Crystal  Symmetry  System  Method  Result
C49-titanium disilicide  -  spin-orbit: if heavy  r2SCAN  logarithmically averaged phonon energy ħω_log 32.2 meV; electron–phonon coupling constant times mean square phonon energy (r2SCAN, including any spin–orbit correction) 268 meV²
L12 VRh$_3$  -  spin-orbit: if heavy  r2SCAN  logarithmically averaged phonon energy ħω_log 21.0 meV; electron–phonon coupling constant times mean square phonon energy (r2SCAN, including any spin–orbit correction) 145 meV²
lithium molybdenum nitride (LiMo$_3$N$_4$)  R3m  -  r2SCAN  logarithmically averaged phonon energy ħω_log 36.9 meV; clean-limit London penetration depth (r2SCAN) 89 nm; clean-limit coherence length (r2SCAN) 32 nm; spread of SC gap Δ(k) over the FS, r2SCAN 58 %; r2SCAN-calculated λ × mean-squared phonon energy 1367 meV²
TiH$_2$ (titanium hydride)  R$\bar{3}$m  spin-orbit: if heavy  r2SCAN  logarithmically averaged phonon energy ħω_log 8.4 meV; clean-limit London penetration depth (r2SCAN, with any spin-orbit correction) 83 nm; r2SCAN superconducting coherence length in the clean limit, including any spin-orbit correction 784 nm; electron–phonon coupling constant times mean square phonon energy (r2SCAN, including any spin–orbit correction) 646 meV²
Sc$_3$Zr$_4$Tc$_{16}$Zn intermetallic  P3m1  spin-orbit: if heavy  r2SCAN  logarithmically averaged phonon energy ħω_log 15.0 meV; clean-limit London penetration depth (r2SCAN, with any spin-orbit correction) 95 nm; r2SCAN superconducting coherence length in the clean limit, including any spin-orbit correction 7 nm; superconducting gap variation across the Fermi surface (r2SCAN, SOC-corrected where applicable) 25 %; electron–phonon coupling constant times mean square phonon energy (r2SCAN, including any spin–orbit correction) 419 meV²
LiN2  R-3m  spin-orbit: if heavy  r2SCAN  logarithmically averaged phonon energy ħω_log 28.1 meV; clean-limit London penetration depth (r2SCAN, with any spin-orbit correction) 60 nm; r2SCAN superconducting coherence length in the clean limit, including any spin-orbit correction 82 nm; superconducting gap variation across the Fermi surface (r2SCAN, SOC-corrected where applicable) 60 %; electron–phonon coupling constant times mean square phonon energy (r2SCAN, including any spin–orbit correction) 1117 meV²
Y3CN  Imm2  spin-orbit: if heavy  r2SCAN  logarithmically averaged phonon energy ħω_log 24.9 meV; electron–phonon coupling constant times mean square phonon energy (r2SCAN, including any spin–orbit correction) 204 meV²
Y$_2$Co$_3$Al$_9$ intermetallic  Cmcm  -  PBEsol  logarithmically averaged phonon energy ħω_log 24.0 meV; λ × mean-squared phonon energy 230 meV²
HoRuB2  Pnma  -  PBEsol  logarithmically averaged phonon energy ħω_log 26.7 meV; λ$_L$ (clean limit) 126 nm; clean-limit coherence length 7 nm; relative spread of the superconducting gap Δ$_k$ across the Fermi surface 50 %; λ × mean-squared phonon energy 1484 meV²
cobalt beryllium silicide (Co$_3$BeSi$_4$)  C2/m  -  r2SCAN  logarithmically averaged phonon energy ħω_log 26.4 meV; clean-limit London penetration depth (r2SCAN) 58 nm; clean-limit coherence length (r2SCAN) 175 nm; spread of SC gap Δ(k) over the FS, r2SCAN 56 %; r2SCAN-calculated λ × mean-squared phonon energy 532 meV²
TiNb$_4$MoSn$_2$ intermetallic  P$\bar{4}$m2  -  PBEsol  logarithmically averaged phonon energy ħω_log 14.8 meV; λ$_L$ (clean limit) 110 nm; clean-limit coherence length 4 nm; relative spread of the superconducting gap Δ$_k$ across the Fermi surface 42 %; λ × mean-squared phonon energy 486 meV²
CaNbN2  No. 166  -  PBEsol  logarithmically averaged phonon energy ħω_log 22.3 meV; λ$_L$ (clean limit) 58 nm; clean-limit coherence length 16 nm; relative spread of the superconducting gap Δ$_k$ across the Fermi surface 21 %; λ × mean-squared phonon energy 1347 meV²
lutetium scandium molybdenum carbide (LuSc$_3$Mo$_4$C$_8$)  P$\bar{3}$m1  -  PBEsol  logarithmically averaged phonon energy ħω_log 26.9 meV; λ$_L$ (clean limit) 71 nm; clean-limit coherence length 6 nm; relative spread of the superconducting gap Δ$_k$ across the Fermi surface 32 %; λ × mean-squared phonon energy 2084 meV²
magnesium titanium aluminum boride (Mg$_3$Ti$_2$AlB$_{12}$)  P6mm  spin-orbit: if heavy  r2SCAN  logarithmically averaged phonon energy ħω_log 61.2 meV; clean-limit London penetration depth (r2SCAN, with any spin-orbit correction) 50 nm; r2SCAN superconducting coherence length in the clean limit, including any spin-orbit correction 884 nm; superconducting gap variation across the Fermi surface (r2SCAN, SOC-corrected where applicable) 339 %; electron–phonon coupling constant times mean square phonon energy (r2SCAN, including any spin–orbit correction) 1806 meV²
RuB$_2$ (ruthenium diboride)  Pmmn  -  PBEsol  logarithmically averaged phonon energy ħω_log 30.4 meV; λ$_L$ (clean limit) 65 nm; clean-limit coherence length 1013 nm; λ × mean-squared phonon energy 768 meV²
lithium barium carbide (LiBaC$_{12}$)  P6/mmm  spin-orbit: if heavy  r2SCAN  logarithmically averaged phonon energy ħω_log 50.5 meV; clean-limit London penetration depth (r2SCAN, with any spin-orbit correction) 41 nm; r2SCAN superconducting coherence length in the clean limit, including any spin-orbit correction 1563 nm; electron–phonon coupling constant times mean square phonon energy (r2SCAN, including any spin–orbit correction) 4767 meV²